When Sn3As2Te2S4 in R-3m is calculated with r2SCAN+rVV10 (remark: has imaginary modes; may be too low, without LO-TO splitting), the frequency of the highest phonon mode is 240 1/cm.
We ran r²SCAN on Cd4Al6O12S in No. 217 and found that its frequency of the highest phonon mode is 893 1/cm, its highest longitudinal-optic mode frequency at the Brillouin zone centre is 893 1/cm, its average phonon frequency ⟨ω⟩ is 411 1/cm, its Debye temperature from the mean phonon frequency is 789 K, its max. phononic bandgap width is 34 1/cm and its energy of zero-point lattice vibrations is 76.5 meV per atom.
When Ca4Sn3GeN8 in No. 166 is calculated with r²SCAN, the frequency of the highest phonon mode is 637 1/cm, the highest longitudinal-optic mode frequency at the Brillouin zone centre is 637 1/cm, the average phonon frequency ⟨ω⟩ is 332 1/cm, the Debye temperature from the mean phonon frequency is 637 K, the max. phononic bandgap width is 0 1/cm and the energy of zero-point lattice vibrations is 61.8 meV per atom.
When CHN5O3 in No. 9 is calculated with r2SCAN+rVV10, the frequency of the highest phonon mode is 2775 1/cm, the highest longitudinal-optic mode frequency at the Brillouin zone centre is 2770 1/cm, the average phonon frequency ⟨ω⟩ is 797 1/cm, the Debye temperature from the mean phonon frequency is 1530 K, the max. phononic bandgap width is 1036 1/cm and the energy of zero-point lattice vibrations is 148.3 meV per atom.
When Mo2C (dimolybdenum carbide) in No. 162 is calculated with r²SCAN, the frequency of the highest phonon mode is 687 1/cm, the average phonon frequency ⟨ω⟩ is 324 1/cm, the Debye temperature from the mean phonon frequency is 622 K, the max. phononic bandgap width is 244 1/cm, the energy of zero-point lattice vibrations is 60.3 meV per atom and the gravimetric heat capacity at constant volume (298 K) is 0.290 J/(g K). In the lab, MoC0.5 (α-Mo2C, orthorhombic, Pbcn) shows a Debye temperature of 473 K (calorimetric, carbon ordered, low-temperature heat capacity).
We ran r²SCAN on low clinoenstatite magnesium metasilicate and found that its frequency of the highest phonon mode is 1155 1/cm, its highest longitudinal-optic mode frequency at the Brillouin zone centre is 1155 1/cm, its average phonon frequency ⟨ω⟩ is 500 1/cm, its Debye temperature from the mean phonon frequency is 959 K, its max. phononic bandgap width is 92 1/cm and its energy of zero-point lattice vibrations is 93.0 meV per atom. In the lab, MgSiO3 (enstatite, Pbca) shows a Debye temperature of 731 K (from elastic constants, from room-temperature mean sound velocity).
When Hf5Te4 in I4/m is calculated with r²SCAN, the frequency of the highest phonon mode is 187 1/cm, the average phonon frequency ⟨ω⟩ is 120 1/cm, the Debye temperature from the mean phonon frequency is 230 K, the max. phononic bandgap width is 0 1/cm, the energy of zero-point lattice vibrations is 22.3 meV per atom and the gravimetric heat capacity at constant volume (298 K) is 0.155 J/(g K).
We ran r2SCAN+U on Sr2CoRuO6 in No. 12 and found that its frequency of the highest phonon mode is 763 1/cm, its average phonon frequency ⟨ω⟩ is 312 1/cm, its Debye temperature from the mean phonon frequency is 598 K, its max. phononic bandgap width is 66 1/cm, its energy of zero-point lattice vibrations is 57.9 meV per atom and its gravimetric heat capacity at constant volume (298 K) is 0.468 J/(g K).
We ran r²SCAN on Zn(AsF6)F in No. 74 and found that its frequency of the highest phonon mode is 795 1/cm, its highest longitudinal-optic mode frequency at the Brillouin zone centre is 795 1/cm, its average phonon frequency ⟨ω⟩ is 325 1/cm, its Debye temperature from the mean phonon frequency is 624 K, its max. phononic bandgap width is 62 1/cm and its energy of zero-point lattice vibrations is 60.5 meV per atom.
When YRhTeO6 in No. 163 is calculated with r²SCAN, the frequency of the highest phonon mode is 720 1/cm, the average phonon frequency ⟨ω⟩ is 390 1/cm, the Debye temperature from the mean phonon frequency is 747 K, the max. phononic bandgap width is 88 1/cm, the energy of zero-point lattice vibrations is 72.4 meV per atom and the gravimetric heat capacity at constant volume (298 K) is 0.396 J/(g K).
We ran r²SCAN on Sr2CaF6 in No. 71 and found that its frequency of the highest phonon mode is 421 1/cm, its highest longitudinal-optic mode frequency at the Brillouin zone centre is 421 1/cm, its average phonon frequency ⟨ω⟩ is 229 1/cm, its Debye temperature from the mean phonon frequency is 439 K, its max. phononic bandgap width is 0 1/cm and its energy of zero-point lattice vibrations is 42.5 meV per atom.
We ran r²SCAN on hexagonal-diamond germanium and found that its frequency of the highest phonon mode is 295 1/cm, its average phonon frequency ⟨ω⟩ is 190 1/cm, its Debye temperature from the mean phonon frequency is 365 K, its max. phononic bandgap width is 0 1/cm, its energy of zero-point lattice vibrations is 35.4 meV per atom and its gravimetric heat capacity at constant volume (298 K) is 0.317 J/(g K). Experiment gives Ge (diamond, Fd-3m) a Debye temperature of 378 K.